DFT results

Task: estimate the r²SCAN result for Al2SnO4 (Ama2).
Answer: shear modulus G 35 GPa and Young's modulus 90 GPa

Task: estimate the r²SCAN result for Ni47Ge16P (I4/mmm).
Answer: E_form -0.23 eV per atom